Ge1 Ni4 Si3 (space group Pm, No. 6), +2% uniaxial strain parallel to [010] | PBEsol | longest distance from Ge to its first shell of neighbours 2.747 Å | mean transverse strain -0.810 %